| Crystal | Symmetry | System | Method | Result |
|---|---|---|---|---|
| TiGeO4 | C2/c | Nb-on-Ti substitution (NbTi), site fraction 1/4 | vdW-DF-cx | net spin moment of the cell 1 μB; largest spin moment on one atom 0.294 μB |
| Ti2Ag (110) surface | I4/mmm | 8.1 Å thin film | DFT-LDA | density of states within about 0.2 eV of the Fermi level 1.448 states/eV per atom |